{"formula": "C at the (11-23)[1-100] symmetric tilt grain boundary in hcp Ru", "case": "1.21 solute atoms per nm²", "xc": "r2SCAN", "remark": "this method missed its lab check", "minimum segregation energy over all sites, relative to the most stable bulk Ru site (negative if bound) [eV]": -1.21}